Ni2Al3 (P-3m1), W interstitial by DFT (r2SCAN) => point-defect relaxation volume from a 180-site supercell calculation 10.3 Å^3, shortest defect–Al distance 2.56 Å, Bader charge of the W defect atom -2.89 e
tetragonal GeO2, missing O atom, lowest-energy configuration for each charge state by DFT (r2SCAN) (remark: not checked against measurements) => ΔV_rel (q = +2, EF = EV) 3.2 Å^3, relaxation volume for q = +2, EF at the CBM 19.7 Å^3, gradient of formation energy against tensile biaxial strain, (001) plane, charge +2, p-type limit (EF at VBM) -45 meV/%, slope of defect formation energy vs. tensile strain, uniaxial stress along [100], charge +2, Fermi level at the valence band edge -12 meV/%
diamond cubic Si (Fd-3m), Cd on Si's site, in its lowest form at each charge by DFT (r2SCAN) => ΔV_rel (q = -1, EF = EV) 9.6 Å^3, relaxation volume for q = -1, EF at the CBM 12.4 Å^3, gradient of formation energy against tensile biaxial strain, (001) plane, charge -1, p-type limit (EF at VBM) -74 meV/%, strain sensitivity of the defect formation energy under [110] uniaxial tensile stress, signed minimum over orientations (q = -1, Fermi level at VBM) -61 meV/%, max. dE_f/dε over orientations (uniaxial stress ∥ [110], tensile ε > 0, q = -1, EF = E_VBM) -8 meV/%
Ge (Fd-3m), Ga on Ge's site at the coherent twin boundary on (111), charge 0, with its carrier, as in a heavily doped crystal by r2SCAN (VASP) => relaxation volume far from the fault 0.2 Å^3
anatase TiO2 (I41/amd), Zn on Ti's site, in its lowest form at each charge by DFT (r2SCAN) (remark: not checked against measurements) => ΔV_rel (q = -2, EF = EV) 3.8 Å^3, relaxation volume for q = -2, EF at the CBM 4.9 Å^3, gradient of formation energy against tensile biaxial strain, (001) plane, charge -2, p-type limit (EF at VBM) -134 meV/%, slope of defect formation energy vs. tensile strain, uniaxial stress along [100], charge -2, Fermi level at the valence band edge -54 meV/%
zinc-blende InP, complex of a missing P atom and N on the P site, at the global minimum of its migration energy profile by DFT (r2SCAN) (remark: a rival form or path lies close; this method missed its lab check) => ΔV_rel (q = +1, EF = EV) -32.4 Å^3, relaxation volume for q = +1, EF at the CBM -18.7 Å^3
Al (Fm-3m), Pd on a lattice site by DFT (r2SCAN) (remark: the same calculation in PBEsol missed its lab check) => defect relaxation volume -3.9 Å^3, strain derivative of the formation energy under tensile biaxial strain in the (111) plane 26 meV/%, strain coefficient of the formation energy for uniaxial stress along [100], tension positive 8 meV/%
4H-SiC (P63mc), F on C's site next to P on C's site, in its lowest form at each charge by hybrid DFT (HSE06) (remark: not checked against measurements) => ΔV_rel (q = +1, EF = EV) 16.6 Å^3, relaxation volume for q = +1, EF at the CBM 16.9 Å^3, gradient of formation energy against tensile biaxial strain, (001) plane, charge +1, p-type limit (EF at VBM) -250 meV/%, strain sensitivity of the defect formation energy under [100] uniaxial tensile stress, signed minimum over orientations (q = +1, Fermi level at VBM) -176 meV/%, max. dE_f/dε over orientations (uniaxial stress ∥ [100], tensile ε > 0, q = +1, EF = E_VBM) 20 meV/%
β-Si3N4 (P63/m), vacancy of Si, in its lowest form at each charge by hybrid DFT (HSE06) (remark: not checked against measurements) => relaxation volume ΔV_rel of the 0 charge state -1.5 Å^3
C54-TiSi2, complex of a missing Ti atom and Nb on the Ti site, at the global minimum of its migration energy profile by DFT (r2SCAN) (remark: a rival form or path lies close; not checked against measurements) => defect relaxation volume -1.7 Å^3
Ni5Al3 (Cmmm), Cl on the Ni site, 4e Ni sublattice, a axis shorter than b axis by DFT (r2SCAN) => point-defect relaxation volume from a 192-site supercell calculation 10.9 Å^3, shortest defect–Ni distance 2.13 Å, displacement of the Cl defect atom from its site center 0.61 Å, Bader charge of the Cl defect atom -0.96 e
InGaZnO4 (P2/m), P on the O site, cation-ordered phase, lowest-total-energy configuration at each defect charge by hybrid DFT (HSE06) (remark: not checked against measurements) => ΔV_rel (q = +1, EF = EV) 20.3 Å^3, relaxation volume for q = +1, EF at the CBM 24.0 Å^3, gradient of formation energy against tensile biaxial strain, (001) plane, charge +1, p-type limit (EF at VBM) 20 meV/%, slope of defect formation energy vs. tensile strain, uniaxial stress along [100], charge +1, Fermi level at the valence band edge 2 meV/%
wurtzite ZnO, P on the O site, lowest-energy configuration for each charge state by DD-r2SCAN (remark: not checked against measurements) => ΔV_rel (q = -1, EF = EV) 13.3 Å^3, relaxation volume for q = -1, EF at the CBM 10.8 Å^3, gradient of formation energy against tensile biaxial strain, (001) plane, charge -1, p-type limit (EF at VBM) -118 meV/%, slope of defect formation energy vs. tensile strain, uniaxial stress along [100], charge -1, Fermi level at the valence band edge -32 meV/%
rhombohedral perovskite LaAlO3, H interstitial, at the global minimum of its migration energy profile by DFT-PBEsol (remark: rough, as the host's stress is far from linear; a rival form or path lies close; not checked against measurements) => ΔV_rel (q = +1, EF = EV) 4.1 Å^3, relaxation volume for q = +1, EF at the CBM 2.9 Å^3
wurtzite GaN (P63mc), P on N's site next to a vacancy of N, in its lowest form at each charge by DFT (r2SCAN) (remark: not checked against measurements) => relaxation volume ΔV_rel of the 0 charge state 11.8 Å^3, biaxial strain coefficient of the formation energy, (001) plane, tensile strain positive, charge state q = 0 -192 meV/%, strain derivative of the defect formation energy for uniaxial stress along [100] (tensile strain positive), charge state 0, minimum over defect orientations -90 meV/%, rate of change of the formation energy with uniaxial-stress tensile strain along [100], q = 0, highest value over orientations -14 meV/%
monoclinic Ga2O3, Mn on the Ga site, lowest-energy configuration for each charge state by hybrid DFT (HSE06) (remark: not checked against measurements) => ΔV_rel (q = -1, EF = EV) 7.2 Å^3, relaxation volume for q = -1, EF at the CBM -0.2 Å^3
CoSi2 (Fm-3m), vanadium on the Si site by DFT (r2SCAN) => point-defect relaxation volume from a 192-site supercell calculation 2.7 Å^3, shortest defect–Co distance 2.29 Å, Bader charge of the V defect atom 1.17 e
monoclinic HfO2 (P21/c), interstitial W, in the lowest form on its migration path by DFT (r2SCAN) (remark: a rival form or path lies close; a doubtful electronic state; not checked against measurements) => ΔV_rel (q = +2, EF = EV) 13.9 Å^3, relaxation volume for q = +2, EF at the CBM 15.7 Å^3
Ir (Fm-3m), He_i diffusion, rate-limiting transition state for 3D diffusion, He adjacent to 2 Ir by DFT (r2SCAN) (remark: rough, from a coarse k-mesh) => defect relaxation volume 8.5 Å^3
m-ZrO2, Au on the Zr site, lowest-energy configuration for each charge state by DFT (r2SCAN) (remark: not checked against measurements) => ΔV_rel (q = +1, EF = EV) 0.6 Å^3, relaxation volume for q = +1, EF at the CBM 0.7 Å^3, gradient of formation energy against tensile biaxial strain, (001) plane, charge +1, p-type limit (EF at VBM) 96 meV/%, slope of defect formation energy vs. tensile strain, uniaxial stress along [100], charge +1, Fermi level at the valence band edge 17 meV/%
Fe (Im-3m), N interstitial, FM state, most stable position, N 6-fold coordinated to Fe by RPBE (remark: rough, from a coarse k-mesh) => defect relaxation volume 11.6 Å^3
Al3Sc (Pm-3m), Nb on the Al site by DFT (r2SCAN) => point-defect relaxation volume from a 216-site supercell calculation 7.7 Å^3, shortest defect–Al distance 2.83 Å, Bader charge of the Nb defect atom -0.39 e
W (Im-3m), Ru on a lattice site by DFT (r2SCAN) => point-defect relaxation volume from a 216-site supercell calculation -1.9 Å^3, shortest defect–W distance 2.76 Å, Bader charge of the Ru defect atom -0.75 e
wurtzite AlN (P63mc), Ni interstitial, at the global minimum of its migration energy profile by hybrid DFT (HSE06) (remark: not checked against measurements) => relaxation volume ΔV_rel of the 0 charge state 10.4 Å^3